Calculated properties

crystal; functional; remark; harmonic free energy of adsorption at 10 Pa (200 °C) [eV]; harmonic free energy of adsorption at 10 Pa (300 °C) [eV]; harmonic free energy of adsorption at 10 Pa (400 °C) [eV]
AlI3 adsorbed on Mo(111); optB88-vdW//rev-vdW-DF2; the same calculation in rev-vdW-DF2 missed its lab check on binding energies; -3.20; -2.93; -2.67